Computed values

We ran BLYP+U on Mn₃CoLi₂O₈ (R3m) (+1% biaxial strain in (0001), no Poisson relaxation) and found that its largest atomic spin magnetic moment is 2.998 Bohr magnetons.

When MnHgTe₂ (R3m) (same cell size and shape as CdMnTe₂) is calculated with PBEsol, the largest atomic spin magnetic moment is 4.294 Bohr magnetons.

We ran PBE on AlFeO₃ (R-3) (remark: doubtful) and found that its largest atomic spin magnetic moment is 3.678 Bohr magnetons.

We ran PBE on Sr3Mn2P2As2 (C2/c) and found that its largest atomic spin magnetic moment is 2.760 Bohr magnetons.

When FeTaO4 (C2/m) is calculated with r2SCAN, the largest atomic spin magnetic moment is 4.149 Bohr magnetons and the ΔE (vs. P21/c phase) is -22.75 meV atom⁻¹. Experiment gives FeTaO4 (P42/mnm) an ordered moment of 2.96 μB (for Fe, 77 K).

When MnPbI₄ (R-3m) (under biaxial strain of -0.5% in the (0001) plane) is calculated with LDA, the largest atomic spin magnetic moment is 4.762 Bohr magnetons.

We ran r2SCAN on CdCr₄Sb₃O₁₂ (Im-3) and found that its largest atomic spin magnetic moment is 2.780 Bohr magnetons.

We ran r2SCAN on Ni₃K₂Se₄O₁₂ (C2/m) and found that its largest atomic spin magnetic moment is 1.690 Bohr magnetons.